Calculated properties

We ran HISS on V_O + H near the interface of o-Hf0.5Zr0.5O2(100) on amorphous SiO2 (5.7 Å into the amorphous SiO2 from interface 1) (remark: one site in one model; shallow levels aren't counted; the passivant doesn't stay bonded at the defect; includes a wider rearrangement of the stack) and found that its preferred charge state with E_F at the top of the valence band of orthorhombic Hf0.5Zr0.5O2 is 3 e and its stable charge state (E_F at CBM of orthorhombic Hf0.5Zr0.5O2) is -1 e.